Calculated properties

Q: What does r²SCAN+rVV10 give for a PbTiO3(001) thin-film capacitor (polar tetragonal P4mm phase) with TiN(001) electrodes at zero bias (short circuit) (17 cation planes thick, ending in PbO, rock-salt TiN strained to fit the film, abrupt single-domain model, at the interface that the polarization points toward) (remark: not checked against measurements; the electrode is strained by up to 8.1%)?
A: The areal number density of film Pb to electrode Ti contacts is 6.6 per nm², the minimum d(Pb–Ti) across the interface (film Pb, electrode Ti) is 2.96 angstrom and the mean separation of film Pb and electrode Ti atoms in contact across the interface is 2.96 angstrom.